amorphous Al2O3 on an amorphous SiO2 substrate, Al atom (bonded to 5 O at 1.81 to 2.01 Å; 4.0 Å from the defect's centre; at the interface) at an O vacancy with added 2 H (charge +4; 1.4 Å into the amorphous Al2O3 from the interface) in a stack by HSE06 ΔSCF (remark: atoms' shifts narrowly missed their lab check; one small model of the interface; includes a wider rearrangement of the stack; an unsure alignment; the passivant doesn't stay bonded at the defect; the frozen core made Al's shifts 12% off in test molecules) -> ΔBE (Al 2p, same atom, with defect minus without) 3.24 eV
Pt(111) with adsorbed CH3CH2OH by detailed balance with unit sticking on r2SCAN+rVV10//rev-vdW-DF2 (remark: the same calculation in rev-vdW-DF2 missed its lab check on binding energies) -> log10 k_des(200 °C) in s⁻¹ 7.6, log10 k_des(300 °C) in s⁻¹ 9.0, log10 k_des(400 °C) in s⁻¹ 10.0
wurtzite aluminum nitride, Li_Al–Y_Al pair, in its lowest form at each charge by DD-r2SCAN (remark: not checked against measurements) -> minimum principal component of the elastic dipole tensor, charge state -1, Fermi level at the valence band maximum (positive for expansion) 3.5 eV, elastic dipole tensor, middle principal component, q = -1, EF at VBM, positive if the defect expands the lattice 29.0 eV, highest principal component of the elastic dipole tensor, P_max (charge state -1, Fermi level at the valence band maximum, positive for expansion of the host) 30.4 eV
parallel bilayer of CdCl2 midway between AbC AbC and AbC BcA stacking, sites lettered from the bottom, anions in capitals by optB86b-vdW (remark: not checked against measurements) -> E_rel (reference: AbC AbC stacking) 13.90 meV per unit cell, distance from the top atomic plane of the lower layer to the bottom atomic plane of the upper layer 3.076 Å
intermediate of the gas-phase ligand exchange Sc(Me-amd)Cp2 + SiH3N(CH3)2 → Sc(N(CH3)2)Cp2 + SiH3N(C(CH3)(NCH3))(CH3), singlet, with both the old and the new bonds; Me-amd: N,N'-dimethylacetamidinate by ωB97X-D3(BJ) -> Si–N separation for the bond created by the reaction 2.03 Å, MBO of the Si–N bond that forms in the reaction 0.55
HfZrO4 (space group Pc), C on O's site next to F on O's site, polar orthorhombic phase, Hf and Zr in alternate (001) planes, charge 0, spin 1/2, on the O site with 1 Hf and 2 Zr at a mean 2.11 Å and the O site with 2 Hf and 2 Zr at a mean 2.19 Å, about C1 symmetry, nucleus: O with 2 Hf at 2.07 to 2.12 Å and 1 Zr at 2.14 Å, 4.3 Å from the atom with the most spin by DD-PBE0 on HSE06 geometries (remark: this charge is never the stable one) -> ¹⁷O Fermi contact term -10.7 MHz, A_dip(¹⁷O) (A∥ = A_iso + 2A_dip) -3.09 MHz, ¹⁷O quadrupole coupling constant 1.74 MHz, site spin magnetisation (Voronoi-cell integration) 0.018 electrons
α-cristobalite SiO2(101) surface with 4.9 single silanol groups per nm², band of the Si-O stretch of OH bonded to Hf and Si (one mode per cell) at the reacting site after the step O-Hf(OMe)3* + H2S → O-Hf(OMe)2(SH)* + MeOH (earlier: Hf(OMe)4 monomer binds at O-H and loses OMe as MeOH), 1.6 nm² cell by rev-vdW-DF2 (remark: not checked against measurements; the product may have lower forms; less sure, as it couples to atoms that were held) -> infrared intensity I⊥ (per cell, field perpendicular to the surface plane) 30 km/mol
a-In–Ga–Zn–O with cation ratio In:Ga:Zn = 2:1:3, In atom (neighbours O at 2.08, 2.08, 2.15, 2.23 and 2.25 Å; nearest metal Ga at 2.91 Å; 2.35 Å from the defect) at an O vacancy (charge +2; the missing O was bonded to 2 In and 1 Zn; nearest metals In at 2.3 Å, In at 2.5 Å, Zn at 2.8 Å, Ga at 2.9 Å and Ga at 3.0 Å) by r²SCAN (remark: such values missed their lab check, which had only other elements; a learned potential made the glass) -> indium-115 quadrupolar coupling C_Q -237 MHz, asymmetry parameter of the nuclear quadrupole interaction 0.31
transition state of the gas-phase oxidative addition Cu(acac) + Si2H6 → Cu(SiH3)2(acac), singlet path; acac: acetylacetonate by ωB97X-D3(BJ) -> absolute value of the imaginary frequency 167 cm⁻¹, overall charge on the first reactant's atoms by Hirshfeld (stockholder) partitioning -0.02 e
amorphous gallium zinc oxide with an atomic Ga:Zn ratio of 1:5, Ga atom (bonded to 4 O; 2.80 Å from the defect) at an O vacancy holding two H (charge 0; as two H on metals; the missing O was bonded to 1 Ga and 3 Zn; nearest metals Ga at 1.6 Å, Zn at 2.1 Å, Zn at 2.2 Å, Zn at 3.0 Å and Zn at 3.5 Å) by HSE06 on r2SCAN geometries (remark: such values missed their lab check; a learned potential made the glass; includes a lasting rearrangement of the glass) -> ⁷¹Ga QCC (C_Q) -18.9 MHz
bixbyite In2O3 (space group Ia-3), vanadium (V, which isn't a vacancy) on In's site, charge +1, spin 1/2, on the In site with 6 O at a mean 2.19 Å, about C2 symmetry, nucleus: V with 6 O at 1.88 to 2.19 Å, part of the defect and with the most spin by HSE (remark: not checked against measurements) -> ⁵¹V quadrupolar coupling constant -5.30 MHz, nuclear quadrupole coupling asymmetry η 0.72
reaction AlCl3* → AlCl2* + Cl* on Al/Co-terminated CoAl(110) precovered with 6.6 Cl per nm², 0.91 nm² cell by harmonic transition-state theory on RPBE//rev-vdW-DF2 (remark: the layer rearranges into a higher form than its reference, and a lower one may exist; an adsorbed state may be short-lived; the saddle has no imaginary mode on a rigid slab; may be too fast, as any rise to the separated fragments isn't counted; the reactant is unbound in this method, so this means little) -> log10 of the forward rate constant in s⁻¹ at 200 °C 4.4, log10 of the forward rate constant in s⁻¹ at 300 °C 5.8, log10 of the forward rate constant in s⁻¹ at 400 °C 6.8